DFT results

Compound & Space group & Functional & Result \\
\hline
α-GaO(OH) & Pnma & r²SCAN & mean Bader effective charge QB of Ga 2.02 e; mean Bader effective charge QB of O -1.33 e; mean Bader effective charge QB of H 0.64 e \\
SrPt4Sn & F-43m & r²SCAN & computed band gap including spin-orbit coupling 0.00 eV \\
FeC3O3Se & P-1 & r²SCAN+rVV10 & ΔHf -0.65 eV/atom \\
Sc3ZnO & Cmcm & r²SCAN & elastic constant C44 73.1 GPa; elastic constant C55 70.0 GPa; elastic constant C66 74.5 GPa \\
Li2La2Si3 & Cmcm & r²SCAN & ρλ along the worst axis 165 ×10⁻¹⁶ Ω m² \\
Au2InGaO6 & C2/c & r²SCAN & compression modulus 160 GPa \\
ZnMnP2O7 & P-1 & r²SCAN+U & ∂Eg/∂p 26.4 meV/GPa; computed band-gap deformation potential dE_g/d ln V -3.35 eV; computed dE_g^dir/d ln V -3.31 eV; volume dependence of the magnetic moment, ∂ln m/∂ln V 0.01; bulk modulus under hydrostatic loading 127 GPa \\
YPtGe & P-6m2 & r²SCAN & Drude plasma energy ħΩ_p 4.78 eV; root-mean-square Fermi velocity 5.96 ×10⁵ m/s; figure of merit ρ0λ 14.3 ×10⁻¹⁶ Ω m²; minimum plasma energy ħω_p 4.17 eV; ħω_p (max) 5.81 eV; ρ0λ along the best axis 8.47 ×10⁻¹⁶ Ω m² \\